Computed values

Crystal; Symmetry; Functional; Result
cesium yttrium thorium sulfide Cs3Y2ThS6; C2/m, no. 12; r2SCAN+rVV10; "Vzz at the Y nucleus 1.89 ×10²¹ V/m²; EFG asymmetry parameter η at the Y site 0.02; Vzz at the Th nucleus 14.8 ×10²¹ V/m²; EFG asymmetry parameter η at the Th site 0.01; modulus of the thorium nuclear quadrupole coupling e²Qq/h 1114 MHz; highest zero-field quadrupole resonance frequency of the Th nuclei 334 MHz"
thallium magnesium indium bromide TlMgIn2Br5; Cmc2_1, no. 36; r2SCAN+rVV10; "Vzz at the Tl nucleus -10.2 ×10²¹ V/m²; EFG asymmetry parameter η at the Tl site 0.22; Vzz at the Mg nucleus -0.55 ×10²¹ V/m²; EFG asymmetry parameter η at the Mg site 0.31; modulus of the magnesium nuclear quadrupole coupling e²Qq/h 2.66 MHz; highest zero-field quadrupole resonance frequency of the Mg nuclei 0.784 MHz"
Sc4Ni2PtCu; R-3m; r²SCAN; "Vzz at the Ni nucleus -0.25 ×10²¹ V/m²; EFG asymmetry parameter η at the Ni site 0.00; modulus of the nickel nuclear quadrupole coupling e²Qq/h 0.976 MHz; highest zero-field quadrupole resonance frequency of the Ni nuclei 0.488 MHz; Vzz at the Cu nucleus 0.43 ×10²¹ V/m²; EFG asymmetry parameter η at the Cu site 0.00"
FrTl(SO4)2; R-3; r²SCAN; "Vzz at the Fr nucleus 10.6 ×10²¹ V/m²; EFG asymmetry parameter η at the Fr site 0.00; Vzz at the Tl nucleus -2.64 ×10²¹ V/m²; EFG asymmetry parameter η at the Tl site 0.00; Vzz at the S nucleus -2.56 ×10²¹ V/m²; EFG asymmetry parameter η at the S site 0.00"
Cu2H3KO10Se2; C2/m, no. 12; r2SCAN+U; "Vzz at the K nucleus -0.90 ×10²¹ V/m²; EFG asymmetry parameter η at the K site 0.33; modulus of the potassium nuclear quadrupole coupling e²Qq/h 1.31 MHz; highest zero-field quadrupole resonance frequency of the K nuclei 0.667 MHz; Vzz at the Cu nucleus -20.5 ×10²¹ V/m²; EFG asymmetry parameter η at the Cu site 0.20"
Zr9Mo4Si; P63/mmc; r²SCAN; "Vzz at the Si nucleus -1.84 ×10²¹ V/m²; EFG asymmetry parameter η at the Si site 0.00"
Cs2MnVSe4; Fddd; r2SCAN+rVV10; "Vzz at the Cs nucleus 1.71 ×10²¹ V/m²; EFG asymmetry parameter η at the Cs site 0.89; modulus of the cesium nuclear quadrupole coupling e²Qq/h 0.142 MHz; highest zero-field quadrupole resonance frequency of the Cs nuclei 0.028 MHz; Vzz at the Mn nucleus -3.33 ×10²¹ V/m²; EFG asymmetry parameter η at the Mn site 0.05"
palladium tin telluride PdSnTe; Pca2_1, no. 29; r²SCAN; "Vzz at the Te nucleus -5.81 ×10²¹ V/m²; EFG asymmetry parameter η at the Te site 0.08"
Cr-Ni-Zn compound Cr2Ni9Zn; P4/mmm, no. 123; r²SCAN; "Vzz at the Cr nucleus 0.50 ×10²¹ V/m²; EFG asymmetry parameter η at the Cr site 0.00; modulus of the chromium nuclear quadrupole coupling e²Qq/h 1.80 MHz; highest zero-field quadrupole resonance frequency of the Cr nuclei 0.899 MHz; Vzz at the Zn nucleus 0.28 ×10²¹ V/m²; EFG asymmetry parameter η at the Zn site 0.00"
niobium fluoride NbF5; Pnma, no. 62; r2SCAN+rVV10; "Vzz at the Nb nucleus -11.4 ×10²¹ V/m²; EFG asymmetry parameter η at the Nb site 0.34; modulus of the niobium nuclear quadrupole coupling e²Qq/h 88.0 MHz; highest zero-field quadrupole resonance frequency of the Nb nuclei 14.5 MHz"
GeLaSeY; R3m, no. 160; r2SCAN+rVV10; "Vzz at the La nucleus 0.85 ×10²¹ V/m²; EFG asymmetry parameter η at the La site 0.00; modulus of the lanthanum nuclear quadrupole coupling e²Qq/h 4.23 MHz; highest zero-field quadrupole resonance frequency of the La nuclei 0.906 MHz; Vzz at the Y nucleus 0.37 ×10²¹ V/m²; EFG asymmetry parameter η at the Y site 0.00"
barium palladium tin germanide Ba2Pd4SnGe3; P-4m2, no. 115; r²SCAN; "Vzz at the Ba nucleus 1.36 ×10²¹ V/m²; EFG asymmetry parameter η at the Ba site 0.86; modulus of the barium nuclear quadrupole coupling e²Qq/h 7.77 MHz; highest zero-field quadrupole resonance frequency of the Ba nuclei 4.33 MHz; Vzz at the Sn nucleus -17.3 ×10²¹ V/m²; EFG asymmetry parameter η at the Sn site 0.00"
PSY; P4/nmm, no. 129; r²SCAN; "Vzz at the Y nucleus 4.04 ×10²¹ V/m²; EFG asymmetry parameter η at the Y site 0.00; Vzz at the P nucleus -15.0 ×10²¹ V/m²; EFG asymmetry parameter η at the P site 0.00; Vzz at the S nucleus -1.84 ×10²¹ V/m²; EFG asymmetry parameter η at the S site 0.00"
Ti-Pd-Zn compound Ti2PdZn; I4/mmm, no. 139; r²SCAN; "Vzz at the Ti nucleus 1.35 ×10²¹ V/m²; EFG asymmetry parameter η at the Ti site 0.00; modulus of the titanium nuclear quadrupole coupling e²Qq/h 8.08 MHz; highest zero-field quadrupole resonance frequency of the Ti nuclei 1.73 MHz; Vzz at the Pd nucleus -7.62 ×10²¹ V/m²; EFG asymmetry parameter η at the Pd site 0.00"
La-Zn-In compound LaZnIn4; P2_1/m, no. 11; r²SCAN; "Vzz at the La nucleus -3.10 ×10²¹ V/m²; EFG asymmetry parameter η at the La site 0.13; modulus of the lanthanum nuclear quadrupole coupling e²Qq/h 15.4 MHz; highest zero-field quadrupole resonance frequency of the La nuclei 3.30 MHz; Vzz at the Zn nucleus -0.62 ×10²¹ V/m²; EFG asymmetry parameter η at the Zn site 0.14"
Nb-Ru-Al compound Nb6RuAl; Pm-3, no. 200; r²SCAN; "Vzz at the Nb nucleus 11.1 ×10²¹ V/m²; EFG asymmetry parameter η at the Nb site 0.62; modulus of the niobium nuclear quadrupole coupling e²Qq/h 86.0 MHz; highest zero-field quadrupole resonance frequency of the Nb nuclei 13.9 MHz; Vzz at the Ru nucleus 0.00 ×10²¹ V/m²; Vzz at the Al nucleus 0.00 ×10²¹ V/m²"